Compound, Symmetry, Case, Theory, Remark, Result
clean Mo(110), -, "C atom (bonded to 2 H, N and C) of intact adsorbed BuNH2, adsorbed at a surface density of 0.89 × 10¹⁴ per cm²", RPBE ΔSCF on r2SCAN+rVV10 geometries, not checked against measurements, "core-level C 1s binding-energy shift (relative to C bonded to 2 H, N and C in gaseous BuNH2, after adding the adsorbate-free surface's work function) -0.72 eV"
Ta2N (ditantalum nitride), "P-31m, trigonal", "Cl bound to the Ta vacancy, Cl with 5 Ta and 4 N neighbors", RPBE on rescaled r2SCAN geometries, "not checked against measurements; the lowest interstitial has a host atom off its site, which may take a high barrier to reach", "binding energy E_b between the vacancy and the Cl interstitial (zero-point vibrations omitted, positive if binding is favourable) 4.54 eV; E_b(Cl–vacancy) for interstitial Cl (positive = bound, incl. r²SCAN ZPE) 4.56 eV"
"indium zinc oxide (amorphous, 1 In per 5 Zn)", -, "Zn atom (neighbours O at 1.92, 1.95 and 1.96 Å; H at 1.72 Å; nearest metal Zn at 2.84 Å; 1.72 Å from the defect) at interstitial H (charge 0; as H on metal; nearest metals Zn at 1.7 Å, Zn at 1.7 Å, Zn at 2.5 Å, Zn at 2.9 Å and Zn at 3.0 Å)", r²SCAN, a learned potential made the glass; the structure isn't a minimum in HSE06; this form is never the stable one in HSE06, site-projected s spin magnetisation (PAW sphere) -0.006 electrons; p-electron spin moment of the atom within its PAW sphere 0.010 electrons; d spin density integrated over the atom's PAW sphere 0.046 electrons
amorphous In-Ga oxide (In:Ga = 1:1), -, "O atom (bonded to 2 In and 2 Ga; 3.17 Å from the defect) at an O vacancy holding one H (charge -1; as H on metal; the missing O was bonded to 3 In and 1 Ga; nearest metals Ga at 1.7 Å, In at 1.8 Å, In at 2.5 Å, Ga at 3.6 Å and Ga at 3.7 Å)", LAK on r2SCAN geometries, "such values missed their lab check; a learned potential made the glass; metals trap two of the electrons, and in HSE06 such forms are almost never as stable as charge +1", C_Q (e²qQ/h) of ¹⁷O 2.17 MHz
the reaction AlI* + H* → Al* + HI* on Al/Sc-terminated Al3Sc(111), -, -, optB88-vdW//rev-vdW-DF2, this method puts whole depositions too far uphill, reaction energy at infinite separation of the adsorbed species 1.61 eV
a regular Al-O bond near the interface of amorphous Al2O3 on amorphous In3GaZn2O8, -, "2.8 Å into the amorphous Al2O3 from interface 2, total charge 0, reaction: among the atoms of Al-O + HF, a step that breaks O-Al, Al-O, Al-O and O-H and forms Al-O, Al-O and O-H", r2SCAN+rVV10, one path at one site in one model; an end point may not be fully relaxed; not checked against measurements, ΔE_rxn -0.38 eV
"indium gallium oxide (amorphous, 1 In per 2 Ga)", -, "O atom (bonded to 2 In and 2 Ga; 2.71 Å from the defect) at an O vacancy holding one H (charge +1; as H on metal; the missing O was bonded to 1 In and 3 Ga; nearest metals Ga at 2.1 Å, Ga at 2.1 Å, In at 2.2 Å, Ga at 2.4 Å and Ga at 3.2 Å)", LAK on r2SCAN geometries, such values missed their lab check; a learned potential made the glass, C_Q (e²qQ/h) of ¹⁷O 1.61 MHz
"bare Si(100), with buckled dimers (p(2×2))", -, "etch step (*Si)2(*SiBr)SiBr → (*Si)2SiBr2 + *Si (Br moving from its neighbour; once the site has reacted with 1 Br2), 1.18 nm² cell", RPBE//r2SCAN+rVV10, not checked against measurements; other bonds change too; the product isn't quite the equation's, reaction energy 0.37 eV
pseudomorphic palladium on aluminum (100), -, -, RPBE, the same calculation in r2SCAN+rVV10 missed its lab check on wetting; this method wrongly makes the bulk metal magnetic, "formation energy per atom of monolayer 1 relative to the unstrained bulk metal (negative = wetting) -1.14 eV; ΔE_f (ML 2) per atom vs. unstrained bulk metal 0.15 eV; ΔE_f (ML 3) per atom vs. unstrained bulk metal 0.06 eV; change in surface energy on adding the first monolayer, relative to the bulk metal -2.20 J m-2"
"reconstruction of the F-bearing fluorinated (10-10) face of hexagonal wurtzite ZnO, after HF adsorption (6.0 molecules nm⁻²)", -, "removal of one surface atom as ZnF2(g), in-plane supercell area: 1.34 nm2", rev-vdW-DF2//r2SCAN+rVV10, "not checked against measurements; a rebuilt layer, which a real surface needn't reach; an upper bound", "E_removal (easiest site found, any ligands from the surface) 2.98 eV"
"La,Ta co-doped antipolar orthorhombic Pbca ZrO2 with 3.12% La and 3.12% Ta on the cation sites", -, "0 GPa, Zr30LaTaO64 quasirandom supercell, single configuration", r2SCAN+rVV10, -, "Q_Bader(La), mean 2.15 e; Q_Bader(Zr), mean 2.69 e; Q_Bader(Ta), mean 3.04 e; Q_Bader(O), mean -1.34 e"
amorphous SiO2 with 4.1 OH per 100 Å² of surface, -, "bis(ethylcyclopentadienyl)ruthenium adsorbed on a full inhibitor layer of tris(dimethylamino)(methyl)silane (bound by SiMe(NMe2)3 + H* → SiC5H15N2* + C2H7N; 1.4 per nm²), 1.45 nm² periodic slab model", optB88-vdW//r2SCAN+rVV10, not checked against measurements; one patch of a glass that a learned potential made; the slab has a lower form, molecular ΔE_ads (negative for binding) -1.17 eV